Calculated properties

Hf2Rh5P [#55]; r²SCAN; reflectivity for light of wavelength 450 nm 52 %; reflectivity for light of wavelength 550 nm 52 %; reflectivity for light of wavelength 633 nm 53 %; reflectivity for light of wavelength 650 nm 53 %
CuAuSb4 [P21/c]; r²SCAN; reflectivity for light of wavelength 450 nm 68 %; reflectivity for light of wavelength 550 nm 67 %; reflectivity for light of wavelength 633 nm 68 %; reflectivity for light of wavelength 650 nm 68 %